[rev-vdW-DF2] TiCl4* on Al3Ti(110) (Al-terminated) with 10.0 Cl per nm² pre-adsorbed, cell cross-section 1.4 nm^2 (remark: the surface itself rearranges; an adsorbed state may be short-lived; the layer has a lower arrangement that the search missed; may include a further rebuilding of the surface): d_max(Ti-Cl) within the adsorbate = 2.19 angstrom